Calculated properties

Q: What does HSE06 give for a C dopant on an O site in CaTe2O5 (P21/c) (atomic position 4e: 0.48, 0.61, 0.09) (remark: further charges may be stable)?
A: The transition level above valence band (0/-1) is 3.26 eV, the transition level below conduction band (0/-1) is 1.45 eV, the transition level above valence band (-1/-2) is 3.49 eV and the transition level below conduction band (-1/-2) is 1.23 eV.

Task: estimate the HSE06 result for an interstitial F atom complexed with a Fe dopant on a Ga site in wurtzite gallium mononitride (remark: Fe_Ga–F_i can rearrange into a lower defect).
Answer: transition level above valence band (0/-1) 0.93 eV and transition level below conduction band (0/-1) 2.27 eV

Task: estimate the r2SCAN with HSE06 band edges result for a vacant Ag site in Ag3AuSeS (I213) (12b (0.86, 0, 0.25)).
Answer: transition level above valence band (0/-1) 0.03 eV and transition level below conduction band (0/-1) 0.97 eV

Task: estimate the HSE06 result for the Sr self-interstitial in strontium selenate (P21/c) (remark: further charges may be stable).
Answer: transition level above valence band (+2/0) 3.47 eV and transition level below conduction band (+2/0) 2.50 eV

Q: What does r2SCAN give for Zn vacancy in ZnTe (F-43m)?
A: The transition level above valence band (0/-1) is 0.15 eV and the transition level above valence band (-1/-2) is 0.34 eV.

Q: What does HSE06 give for a Sn dopant on a Bi site in Bi6TeO12 (R-3)?
A: The transition level above valence band (+1/-1) is 2.23 eV and the transition level below conduction band (+1/-1) is 1.29 eV.

Task: estimate the HSE06 result for Na on the Te site in sodium ditellurite (C2/c) (at (0.06, 0.5, 0.18), Wyckoff 8f).
Answer: transition level above valence band (-1/-2) 2.33 eV, transition level below conduction band (-1/-2) 1.76 eV, transition level above valence band (-2/-3) 2.67 eV and transition level below conduction band (-2/-3) 1.42 eV

Q: What does r2SCAN with HSE06 band edges give for Cu vacancy in AgCuGa2Se4 (I-4)?
A: The transition level above valence band (0/-1) is 0.05 eV and the transition level below conduction band (0/-1) is 1.26 eV.